Task: estimate the DFT (r2SCAN) result for Ag$_4$SO$_4$ (space group I-42m, No. 121).
Answer: shear modulus 17 GPa and Young's modulus 48 GPa

Task: estimate the DFT (r2SCAN) result for MnPd$_2$ (space group Pnma, No. 62).
Answer: bulk modulus 154 GPa

Task: estimate the DFT (r2SCAN) result for the (10-1) face of Os$_8$Al$_4$Ge$_3$Si$_6$ (space group Cc, No. 9) (remark: may be polar).
Answer: surface energy 2.35 J/m2

Task: estimate the r²SCAN+rVV10 result for LiMoOCl$_2$F$_3$ (space group P-1, No. 2).
Answer: net moment 0.00 μB/atom